Simulation summary

Fe2IrAu5 (P4/mmm); DFT (r2SCAN); modulus of elasticity in shear: 42 GPa; Young's modulus: 117 GPa
TlCu2AsS4 (Ama2); hybrid DFT (HSE06); net magnetic moment μ: 0.00 μB per atom
L12 HfPt3 (Pm-3m); r2SCAN, with independent particles; optical constant k of the film at 365 nm: 3.66; n_film(365 nm): 3.32
PtSe2 (R-3m); HSE06+D3; static k value: 15.0